## AlSiTe in R-3m, (0001) surface
band alignment in G0W0 (on r2SCAN's bands) results
ionization energy (G0W0): 5.43 eV
electron affinity χ at the G_0W_0 level: 3.54 eV